Computed values

Task: estimate the PBEsol result for HfRh4Zn2Si in P4/mmm.
Answer: elastic constant C33 276.9 GPa, elastic constant C44 100.0 GPa, VRH Poisson's ratio 0.326, polycrystalline longitudinal elastic wave velocity v_l 5.440 km s⁻¹, v_t (polycrystal) 2.766 km s⁻¹ and elastic Debye temperature θ_D 385.2 K

Q: What does PBEsol give for WZrGe2 in P-6m2?
A: The elastic constant C33 is 291.6 GPa, the elastic constant C44 is 109.7 GPa, the isotropically averaged Drude plasma energy is 4.776 eV, the in-plane Drude plasma frequency is 5.297 eV, the Drude plasma energy ħω_p along the c axis is 3.509 eV and the direction-averaged ρλ is 13.83 10⁻¹⁶ Ω m².